- SiCl2F* dissociation to SiCl2* + F* on Si-terminated IrSi(011) (cell axes ordered b < a < c): rev-vdW-DF2 F-Si distance in the transition state (breaking bond) 1.92 Å, magnitude of the transition state's imaginary frequency (rigid slab) 34 cm-1, net Bader charge on the adsorbate in the transition state -0.12 e, zero-point correction to the forward barrier -0.02 eV